Calculations on $\mathrm{Nb_{Zr}}$–$\mathrm{Y_{Zr}}$ in monoclinic ZrO$_{2}$ (charge +1, spin 1/2, about C1 symmetry, nucleus: Zr with 7 O at 2.07 to 2.19 Å, 2.19 Å from the atom with the most spin) with DFT-HSE06 (remark: the isotropic part is numerically unsure by about 3 MHz; the isotropic part lacks core polarization) yield an a$_{iso}$(⁹¹Zr) of 10.3 MHz.